{"compound": "post-reactive complex for ZrH3F + SiH4 → ZrH4 + SiH3F (ligand exchange, gas phase)", "system": "singlet", "method": "ωB97X-D3(BJ)", "H-Si Mayer bond order (extra bond between the reactants)": 0.48, "Hirshfeld fragment charge (first reactant) [e]": -0.08}